Simulation summary

Sr2Hg4In2BiSb (Cm) was studied in r2SCAN+rVV10 (remark: doubtful: it includes the strain energy of another functional's geometry), where its energy of mixing from SrHg2InBi and SrHg2InSb in the C2/m structure equals 0.608 meV/atom.